Simulation summary

Crystal & Space group & Case & Functional & Remark & Result \\
\hline
monoclinic HfO2 & P21/c & N on O's site next to Ta on Hf's site, on the O site with 3 Hf neighbours at a mean 2.08 Å, net spin 0 μB at charge +2 and 1 μB at charge +1 & r2SCAN & one charge is never the lowest (negative U); one vibration describes it poorly; from an extrapolated curve; such values missed their lab check & Huang–Rhys factor S for relaxation in charge state +2 from the geometry of charge state +1 22 \\
amorphous Ga-Zn oxide (Ga:Zn = 5:1) & - & O atom (bonded to 3 Ga; 3.72 Å from the defect) at interstitial H (charge -1; as a hydroxyl; nearest metals Ga at 2.4 Å, Ga at 2.5 Å, Ga at 2.5 Å, Ga at 2.6 Å and Zn at 2.6 Å) & r2SCAN & such values missed their lab check; a learned potential made the glass; metals trap two of the electrons; includes a lasting rearrangement of the glass & nuclear quadrupole coupling constant C_Q of ¹⁷O 5.77 MHz; η$_Q$ 0.58 \\
ferroelectric lithium metatantalate & - & substitutional Au impurity at the Ta site & HSE06 & - & nearest-neighbour Au–O distance, charge state -2 1.98 angstrom; off-centre displacement of the Au atom at charge -2 0.07 angstrom; nearest-neighbour Au–O distance, charge state -3 2.10 angstrom; off-centre displacement of the Au atom at charge -3 0.03 angstrom; nearest-neighbour Au–O distance, charge state -4 2.00 angstrom; off-centre displacement of the Au atom at charge -4 1.00 angstrom \\
iridium monosilicide (IrSi) & Pnma, No. 62 & I$_{i}$ migration, I on the Si site with that atom kicked out in the ground state, along the fastest diffusion direction, [001], HI and H$_2$ at 1 bar each, assuming a dilute solution and no compound formation & r2SCAN+rVV10 + harmonic transition-state theory on rescaled r2SCAN geometries and vibrations & not checked against measurements; the lowest interstitial has a host atom off its site, which may take a high barrier to reach; the small cell strains the interstitial, raising its energy; the small cell strains the saddle, raising its energy; one saddle of the network is mostly a move of host atoms, with an assumed prefactor; a lower path may have been missed; reaching this path from the most stable site may cost more & log₁₀[Φ/(atoms m⁻¹ s⁻¹)] at 100 °C -103.2; log₁₀[Φ/(atoms m⁻¹ s⁻¹)] at 400 °C -49.8; log₁₀[Φ/(atoms m⁻¹ s⁻¹)] at 800 °C -24.9 \\
perovskite-phase SrTiO$_3$ with Na occupying 4 of the Sr sites and Ta occupying 4 of the Ti sites in 8 formula units & - & one SQS supercell relaxed to zero stress, P1 symmetry, pseudocubic a ≤ b ≤ c & LDA & not checked against measurements & lattice constant a 3.846 angstrom; lattice parameter b 3.868 angstrom; cell parameter along the c axis 3.893 angstrom; unit-cell volume per formula unit (V/Z) 57.90 Å³ \\
Ti(CH$_3$)Cl$_3$(ads) → Ti(CH$_2$)Cl$_3$(ads) + H(ads) on Al-terminated Al$_3$Ti(110) & - & - & rev-vdW-DF2 & this method missed its lab check & activation energy from the adsorbed reactant 1.31 eV; transition-state energy relative to the gas-phase reactant -0.94 eV \\
amorphous In-Ga-Zn oxide (In:Ga:Zn = 1:3:6) & - & Zn atom (bonded to 4 O; 2.97 Å from the defect) at interstitial H (charge +1; as a hydroxyl; nearest metals Zn at 2.4 Å, Zn at 2.4 Å, Zn at 2.5 Å, Ga at 2.6 Å and Zn at 2.6 Å) & r2SCAN & such values missed their lab check; a learned potential made the glass & ⁶⁷Zn quadrupolar coupling constant C_Q -14.4 MHz; η$_Q$ 0.76 \\
Al$_7$BN$_8$ & Cm, No. 8 & substitutional Ag impurity at the B site, ordered alloy & r2SCAN with HSE06 band edges & - & zero-phonon line energy E$_{ZPL}$ for capture of an electron by the defect with charge -1 2.82 eV; relaxation energy E$_{rel}$ (electron capture, initial charge -1) 0.60 eV; average vibrational quantum for electron capture by a centre of charge -1 77 meV; HR factor S, lower limit (e⁻ capture, charge state -1) 7.7; classical barrier for nonradiative electron capture in the -1 charge state 2.08 eV; free-to-bound emission linewidth at 300 K (electron capture in charge state -1) 0.53 eV \\
hydroxylated α-Al2O3(0001), with 15.3 bridging OH per nm² & - & band of the antisymmetric Ru-C stretch of C bonded to O and Ru (mixed with the skeletal bend at C bonded to three C and Ru; the higher in wavenumber of 2 such; one mode per cell) at the reacting site after the step Ru(dmbd)(CO)3 → Ru(dmbd)(CO)2* + CO (dmbd = 2,3-dimethylbutadiene), 1.4 nm² cell & r2SCAN+rVV10 & the product may have lower forms & average interatomic distance in the bonds that stretch 1.876 angstrom; longitudinal interatomic force constant (Cartesian IFC) of the bond 11.3 eV/Å²; band composition (share of the assigned motion) 25 % \\
bare MgO (100) substrate & - & W atom (bonded to 4 N, and to O of the surface) of intact adsorbed W(NtBu)2(NMe2)2, adsorbate coverage of 0.57 per nm² & r2SCAN on r2SCAN+rVV10 geometries & - & atoms-in-molecules (AIM) charge on W in the ground state 2.47 e; QTAIM charge of W in the presence of the core hole, including the hole's charge 2.20 e; increase in the adsorbate's Bader electron population with the core hole (an overestimate of the charge transfer) 0.23 \\
polar orthorhombic ZrO$_2$ (space group 29) with cation-site Ga at 6.25% and compensating O vacancies on 1.56% of the O sublattice & - & (001) thin film, in-plane biaxial strain -2%, one Zr$_{30}$Ga$_2$O$_{63}$ quasirandom supercell, homogeneous ferroelectric switching with the path passing through the tetragonal polymorph & r2SCAN+rVV10 & this method missed its lab check; real films switch at far lower fields & theoretical intrinsic coercivity from the steepest slope of the polarization-reversal path, forward 11.6 MV/cm; intrinsic coercive field from the maximum slope of the switching path, backward 7.4 MV/cm \\
ligand-exchange pathway from Ni(CH$_3$)Cl + Al(CH$_3$)$_3$ to Ni(CH$_3$)$_2$ + Al(CH$_3$)$_2$Cl in the gas phase & - & - & r2SCAN-D4//ωB97X-D3(BJ) & not checked against measurements & relative enthalpy of the triplet transition state for step 2 of 2 at 298 K (separated reactants = 0) -40.5 kJ mol⁻¹ \\